{"formula": "ZnSe (F-43m) with Cl on 6.25% of the Se sites (1.4×10²¹ cm⁻³)", "case": "periodic array of neutral dopants, at the undoped r2SCAN lattice, no spin-orbit coupling", "xc": "HSE06 on r2SCAN geometries", "remark": "not checked against measurements; the sampled k-points may miss some valleys", "Fermi level relative to the conduction band minimum of the undoped host at the same electron concentration with a jellium background [eV]": 1.482}
{"formula": "amorphous HfO2 with 6.7 F per nm²", "case": "surface Hf atom (bonded to 3 O and 3 F, and to F of the adsorbate; 2.7 Å below the adsorbate-free surface's top heavy atom) beside intact adsorbed HF, coverage 0.84 per nm²", "xc": "r2SCAN ΔSCF on r2SCAN+rVV10 geometries", "remark": "its lab check passed, but had no case like this; one small patch, and a learned potential made the glass; the surface is metastable, as it has a lower form; its calibration, in a metal, may not carry over; at best metastable, as a reacted form is lower; a bond of the surface opens; less sure for a transition metal in a compound", "binding energy Eb of the hafnium 4f7/2 level with respect to the vacuum level of the surface without adsorbates (calibrated to one measured line) [eV]": 22.70}
{"formula": "amorphous 1:2:1 indium-gallium-zinc oxide", "case": "O atom (bonded to 2 Ga and 1 Zn; 3.13 Å from the defect) at an O vacancy holding two H (charge +2; as one H on metal and a hydroxyl; the missing O was bonded to 2 In, 1 Ga and 1 Zn; nearest metals Zn at 2.0 Å, In at 2.2 Å, In at 2.3 Å, Ga at 2.5 Å and In at 3.4 Å)", "xc": "r2SCAN", "remark": "not checked against measurements; a learned potential made the glass; without the cell's charged background, about 0.2 eV higher per unit of positive charge; with the core hole its sign may differ", "O 1s BE shift (initial state only) vs. mean O BE of the defect-free film [eV]": -0.03, "initial-state O 1s core-level shift (CLS) from the same atom's binding energy in the pristine structure [eV]": 0.09}
{"formula": "*MoOI → *MoI + *O on Mo₅Si₃(110) (Si-terminated)", "xc": "RPBE//rev-vdW-DF2", "remark": "this method puts whole depositions too far uphill", "reaction energy relative to isolated adsorbed species, without coadsorbate interactions [eV]": -0.10}
{"formula": "hydroxylated α-cristobalite SiO₂(101) (single silanols, 4.9 OH/nm²)", "case": "I atom (in HIOSb; bonded to Sb; accepting an H bond from O) of the adsorbed product of the step O-SbI2* + H2O → O-SbI(OH)* + HI (earlier: SbI3 binds at O-H and loses I as HI), surface concentration Γ = 0.61 nm⁻²", "xc": "r2SCAN ΔSCF on r2SCAN+rVV10 geometries", "remark": "its lab check passed, but had no case like this; the product may have lower forms; less sure, as electrons probably drifted into a level that the hole pulls down", "binding energy Eb of the iodine 3d5/2 level with respect to the vacuum level of the surface without adsorbates (calibrated to one measured line) [eV]": 626.09}
{"formula": "a-InZnO (In:Zn = 1:2)", "case": "Zn atom (bonded to 4 O; to 5 O without the defect; 2.03 Å from the defect) at an O vacancy (charge +2; the missing O was bonded to 1 In and 3 Zn; nearest metals Zn at 2.0 Å, Zn at 2.1 Å, Zn at 2.5 Å, In at 2.8 Å and In at 2.9 Å)", "xc": "LAK on r2SCAN geometries", "remark": "such values missed their lab check; a learned potential made the glass; includes a lasting rearrangement of the glass", "⁶⁷Zn C_Q [MHz]": -17.9}
{"formula": "4H-carborundum", "sg": "P6₃mc", "case": "germanium–phosphorus complex (Ge_Si–P_Si), 4H, +1 charge state, two Si sites coordinated by 4 C (1.89–1.90 Å) and by 4 C (1.88–1.89 Å) respectively", "xc": "r2SCAN", "remark": "such values missed their lab check", "ΔEB(C 1s) w.r.t. perfect bulk (initial-state approx., 1 atom, 1.1 Å from defect center) [eV]": 1.30, "initial-state C 1s BE shift vs. the perfect crystal (avg. of 2 atoms, 2.4 Å from defect center) [eV]": 1.22, "initial-state C 1s BE shift vs. the perfect crystal (avg. of 2 atoms, 2.5 Å from defect center) [eV]": 0.48, "initial-state Si 2p BE shift vs. the perfect crystal (avg. of 2 atoms, 2.7 Å from defect center) [eV]": 0.45, "ΔEB(C 1s) w.r.t. perfect bulk (initial-state approx., 1 atom, 3.2 Å from defect center) [eV]": 1.17, "ΔEB(C 1s) w.r.t. perfect bulk (initial-state approx., 1 atom, 3.3 Å from defect center) [eV]": 0.50}
{"formula": "wurtzite gallium mononitride", "sg": "P6₃mc", "case": "arsenic–boron complex (As_N–B_Ga), net spin moment: 0 μB for charge +2, 1 μB for charge +1", "xc": "HISS", "remark": "one vibration describes it poorly; such barriers missed their lab check, and real ones can be far lower", "classical hole capture barrier at charge +1 from the configuration coordinate diagram [eV]": 0.02}
{"formula": "bare β-Mo₂N(001)", "case": "ordered monolayer of the phosphonic acid C12H27O3P (R-PO(OH)2 → RPO3H* + ½ H2, R = dodecyl), molecules packed at 3.69 per nm², 2 to a cell", "xc": "rev-vdW-DF2", "remark": "not checked against measurements; r2SCAN+rVV10's magnetism here may be an artefact", "bare-substrate work function [eV]": 4.14}
{"formula": "gas-phase reaction Ta(OH)₃F₂ + H₂O → Ta(OH)₄F + HF", "xc": "collision-limit rate theory on PBE0-D3(BJ)//ωB97X-D3(BJ)", "remark": "the same calculation in ωB97M-V missed its lab check on rates; no saddle was found, and the real rate may be far lower", "upper limit to log₁₀ k at 100 °C (high-pressure limit, k in cm³ molecule⁻¹ s⁻¹)": -15.3, "upper limit to log₁₀ k at 200 °C (high-pressure limit, k in cm³ molecule⁻¹ s⁻¹)": -14.2, "upper limit to log₁₀ k at 300 °C (high-pressure limit, k in cm³ molecule⁻¹ s⁻¹)": -13.4, "upper limit to log₁₀ k at 400 °C (high-pressure limit, k in cm³ molecule⁻¹ s⁻¹)": -12.8}
{"formula": "zirconium in place of an tungsten atom in amorphous W₅₀Si₂₀N₃₀", "case": "averaged over the different sites", "xc": "RPBE on r2SCAN geometries", "remark": "not checked against measurements; a learned potential made the glass; some hops end in hardly any well; some hops differ from the host atom's; sites were chosen for an easy hop of the host's atom", "difference in vacancy-mediated diffusion activation energy from W self-diffusion, taken as barrier difference less vacancy binding energy [eV]": -1.29}
{"formula": "cubic yttrium(III) oxide", "sg": "Ia-3", "case": "hafnium substitutional on yttrium (Hf_Y), charge 0, spin 1/2, on the Y site with 6 O at a mean 2.28 Å, about C1 symmetry, nucleus: O with 4 Y at 2.21 to 2.29 Å, 4.47 Å from the atom with the most spin", "xc": "HSE06", "¹⁷O Fermi contact term [MHz]": -14.7, "A_dip(¹⁷O) (A∥ = A_iso + 2A_dip) [MHz]": -3.55, "local spin population from Voronoi analysis [electrons]": 0.066, "spin-up minus spin-down s occupation in the atom's PAW sphere [electrons]": 0.002, "atomic p spin population ρp (PAW sphere) [electrons]": 0.014}
{"formula": "NiSi (nickel monosilicide)", "sg": "Pnma", "case": "MnP-type (b shortest, c longest axis), in volumetric tension", "xc": "r2SCAN", "remark": "past the first instability in r2SCAN", "frequency of the softest non-translational phonon mode in a small supercell under 8% mean linear strain (negative values denote imaginary modes) [THz]": 1.79, "frequency of the softest non-translational phonon mode in a small supercell under 10% mean linear strain (negative values denote imaginary modes) [THz]": -1.05}
{"formula": "Ta₂N (tantalum heminitride)", "sg": "P-31m", "case": "gallium substitutional on nitrogen (Ga_N), most stable of the symmetry-inequivalent sites", "xc": "r2SCAN", "partial charge on gallium from Bader analysis [e]": -1.32, "magnetic moment on the Ga atom [Bohr magnetons]": 0, "relaxation volume [Å3]": 15.9, "shortest Ga-Ta interatomic distance [Å]": 2.40}
{"formula": "amorphous 5:1:6 indium-gallium-zinc oxide", "case": "In atom (bonded to 5 O; to 6 O without the defect; 2.47 Å from the defect) at an O vacancy holding one H (charge +1; as H on metal; the missing O was bonded to 2 In and 2 Zn; nearest metals Zn at 1.7 Å, In at 2.0 Å, In at 2.6 Å, Zn at 2.8 Å and Zn at 3.0 Å)", "xc": "r2SCAN", "remark": "such values missed their lab check, which had only other elements; a learned potential made the glass", "¹¹⁵In NMR quadrupolar coupling parameter C_Q [MHz]": 219, "quadrupolar asymmetry": 0.43}
{"formula": "PtAl₂ (platinum dialuminide)", "sg": "Fm-3m", "case": "free-standing 1.15 nm diameter [100] nanowire, 36 atoms/cell, cell formula Al₂₄Pt₁₂, 300 K, I ∥ wire axis", "xc": "PBEsol + non-self-consistent spin-orbit coupling on rescaled r2SCAN geometries", "remark": "not checked against measurements; partly reconstructed from the ideal cut", "ballistic conductance for a Fermi level shift of -0.2 eV [G₀]": 5.65, "ballistic conductance for a Fermi level shift of -0.1 eV [G₀]": 4.41, "ballistic conductance for a Fermi level shift of +0.1 eV [G₀]": 5.12, "ballistic conductance for a Fermi level shift of +0.2 eV [G₀]": 5.56}